Calculated properties

| Crystal | System | Functional | Remark | Result |
|---|---|---|---|---|
| 2×1-reconstructed Si(001) with rebonded SB steps, otherwise H-terminated | reaction Si3H8(g) → SiH(SiH3)2* + H* (dissociative adsorption) at two neighbouring rebonded atoms at a step's foot (bare Si and bare Si), surface cell area 4.73 nm² | r2SCAN+rVV10 | - | zero-point vibrational energy (ZPVE) correction to the adsorption energy of the reactant before it reacts 0.00 eV; zero-point vibrational energy (ZPVE) correction to the reaction energy of the product relative to the separated reactants 0.04 eV |
| 4H-SiC(0001) surface with each topmost Si atom terminated by one H atom | etch step (*C)SiH3 + H(g) → *C• + SiH4(g) (H• breaking the last Si-C back bond, from the Si side; once the site has reacted with 2 H2), 0.98 nm² supercell | r2SCAN+rVV10 | on the hexagonally stacked one of this polytype's two terraces | zero-point vibrational energy (ZPVE) correction to the pre-reaction adsorption energy 0.01 eV |